Computed values

Within DFT-r2SCAN, lead incorporated on the silicon sublattice (next to 4 Si) in ordered Si₀.₅Sn₀.₅ [No. 82] (1 of 15 replaced) is found to have a ΔE_sub of 0.72 eV.

Nb₃WS₈ [No. 8] was studied in DFT (LDA), where its average DOS within approximately ±0.4 eV of the Fermi level equals 0.558 states/eV per atom.

Within DFT-PBEsol, the (100) face of Sr₂Ti₂Bi₂OF₂ [No. 139] (8.1 Å thin film) is found to have an E_vac − EF of 2.53 eV.

Ge2Sn4S4TeSe [Cm] was studied in DFT-HSE06, where its calculated band gap equals 1.19 eV.

A neutral Rh vacancy in Rh2InSi [P4/mmm] (32-atom cell, from the pure elements) was studied in SevenNet-0 (machine-learned potential), where its defect formation energy equals 1.14 eV.

Neutral antimony on the arsenic site in In₄N₂AsSb [No. 25] (32-atom simulation cell) was studied in OFR2, where its average DOS within approximately ±0.4 eV of the Fermi level equals 0.268 states/eV per atom.

Within DFT-HSE06, the (100) face of In₂Te [No. 12] (12.5 Å thin film) is found to have an average DOS within approximately ±0.2 eV of the Fermi level of 0.184 states/eV per atom.

Within SevenNet-l3i5 (machine-learned potential), a neutral Mg-on-Si antisite (5-fold site) in Sr2MgPd4Si3 [P-4m2] (40-atom cell, from the pure elements) is found to have a defect formation energy of 0.37 eV.

Within DFT-HSE06, neutral iron on the indium site in FeIn₂O₄ [No. 141] (28-atom simulation cell) is found to have a total spin magnetic moment of the cell of 21 μB and a largest atomic spin magnetic moment of 4.202 μB.

Gold incorporated on the rhodium sublattice (site 1 of 3) in Y₂Rh₄AlGe₃ [No. 115] (x_Au = 25%) was studied in DFT-PBEsol, where its average DOS within approximately ±0.4 eV of the Fermi level equals 0.614 states/eV per atom.

FeIr₃Zn₂ [No. 65] was studied in PBEsol+DMFT, where its calculated band gap equals 0.00 eV.

Within DFT-HSE06, gold incorporated on the copper sublattice in NbCo₂Cu [No. 225] (1 of 8 replaced) is found to have an average DOS within approximately ±0.4 eV of the Fermi level of 0.251 states/eV per atom.

Within DFT-HSE06, a neutral missing nickel atom (next to 10 Ni and 2 Sn) in Ni₅Sn [No. 155] (24-atom simulation cell) (remark: doubtful: the cells may be in different spin or electronic states, so their differences needn't come from the stated change) is found to have an average DOS within approximately ±0.4 eV of the Fermi level of 0.297 states/eV per atom, a spin polarization near the Fermi level of -15.78 %, a total spin magnetic moment of the cell of 12.28 μB and a largest atomic spin magnetic moment of 0.926 μB.

Within DFT-r2SCAN, a neutral Sb vacancy in a sheet of SbAsO3 (30-atom cell) (remark: doubtful) is found to have an E_vac − E_CBM of 5.72 eV.

The (101̄0) face of TaMoSi [No. 189] (11.9 Å thin film) was studied in DFT-HSE06, where its average DOS within approximately ±0.2 eV of the Fermi level equals 0.402 states/eV per atom.

A neutral missing nitrogen atom (site 8 of 8) in Sc₂In₃Ga₃N₈ [No. 8] (32-atom supercell, referenced to the pure elements) was studied in DFT-HSE06 (remark: doubtful: it includes the strain energy of another functional's geometry), where its defect formation energy equals 2.79 eV.